First-principles data

hydroxylated wz-ZnO(0001) with 5.6 bridging OH per nm², reaction O-InCl2* + H2O → O-InCl(OH)* + HCl (co-reactant's ligand exchange; following O-H* + InCl3 → O-InCl2* + HCl; the grafted In is bonded to one O and one OH of the surface), surface supercell of 1.08 nm² by HSE06-D3(BJ)//r²SCAN+rVV10 (remark: not checked against measurements; the polar slab has an unscreened field) => adsorption energy before reaction (negative if bound) -1.33 eV, reaction energy (from the separated reactants to the separated products) 0.89 eV, reaction energy (from the separated reactants to the separated products, at the best site found) 0.82 eV
reaction 9 MoO2Br2(g) + 13 SiCl4(g) + 26 H2(g) → Mo3Si(s) + 6 MoOBr3(g) + 12 SiO(g) + 52 HCl(g) by RPBE//rev-vdW-DF2 (remark: this method missed its lab check, putting depositions too far uphill) => electronic reaction energy 53.18 eV, reaction free energy with each gas at 1 bar (200 °C) 34.78 eV, reaction free energy with each gas at 1 bar (300 °C) 31.02 eV, reaction free energy with each gas at 1 bar (400 °C) 27.30 eV
triclinic Ge4SeS3 (P-1), point defect Si_S, ordered alloy, Wyckoff position 2i, coordinated by 3 Ge at an average distance of 2.44 Å by r²SCAN+rVV10 with HSE06 band edges (remark: a charge may not be stable) => zero phonon line (electron capture at charge -1) 0.98 eV, relaxation energy (electron capture at charge -1) 0.22 eV, mean phonon energy (electron capture at charge -1) 26 meV, lower bound on the Huang Rhys factor (electron capture at charge -1) 8.6, classical barrier to nonradiative capture (electron capture at charge -1) 0.64 eV, emission width at 300 K (electron capture at charge -1) 0.26 eV
hexagonal titanium silicon carbide (Ti3SiC2) (P63/mmc), point defect Os_C by PBEsol on r²SCAN geometries (remark: not checked against measurements) => solution energy (against bulk Os and diamond) 6.64 eV
Ir(CH2CHCH2)3* → Ir(CH2CHCH2)2* + CH2CHCH2* on Ir(111) with 3.1 CH2CHCH2/nm² preadsorbed, A = 1.61 nm² by optB88-vdW//rev-vdW-DF2 (remark: the same calculation in rev-vdW-DF2 missed its lab check on clean surfaces' barriers; any barrier to entering the layer is left out) => energy of the transition state relative to the gas-phase reactant -0.43 eV
amorphous SiO2 bearing 4.1 fluorine atoms per square nanometer, C atom (in C8H24MoN4; bonded to 3 H and N; one of 8 alike) of reacted Mo(NMe2)4 (inserted into a surface Si-O bond), coverage 0.69 × 10¹⁴ cm⁻² by HSE06 ΔSCF on r²SCAN+rVV10 geometries (remark: its lab check passed, but had no case like this; one small patch, and a learned potential made the glass; the surface is metastable, as it has a lower form; other products may be lower) => core-level C 1s binding energy (from the vacuum level of the adsorbate-free surface, calibrated to one measured line) 290.63 eV
amorphous InGaZnO4 with 6.9 OH per nm², band of the W-F stretch of F bonded to W (one mode per cell) at the reacting site after the step O-WF5* + H2O → O-WF4(OH)* + HF (earlier: WF6 binds at O-H and loses F as HF), 1.2 nm² cell by GGA-PBEsol (remark: not checked against measurements; one small patch, and a learned potential made the glass; the product may have lower forms) => infrared intensity (per cell, field normal to the surface) 35 km/mol
hydroxylated MgO(111), with 13.1 bridging OH per nm², O atom (in C5H5MgO3; bonded to C and O; one of 2 alike) of the adsorbed product of the step O-Mg(C5H5)* + O3 → O-Mg(C5H5O3)* (earlier: MgCp2 binds at O-H and loses Cp as CpH), coverage 1.09 per nm² by PBEsol ΔSCF on r²SCAN+rVV10 geometries (remark: not checked against measurements; the product may have lower forms; less sure, as electrons probably drifted into a level that the hole pulls down) => core-level O 1s binding-energy shift (relative to O bonded to O in gaseous O3) -5.55 eV